DFT results

We ran r2SCAN on NbVIr10 (space group C2/m) and found that its ⟨dNN⟩ (V site, 12-fold coordination) is 2.700 Å.